Simulation summary

Calculations on TiIrSe4 (P2/m, #10) with DFT-LDA (remark: doubtful: it includes the strain energy of another functional's geometry) yield a heat of formation of -0.62 eV/atom.
Calculations on rock-salt CsCl (Fm-3m) (-1% uniaxial strain along [111]) with TPSS yield a calculated band gap Eg of 5.57 eV. When unstrained CsCl (Pm-3m) is measured, the band gap is 8.1 eV.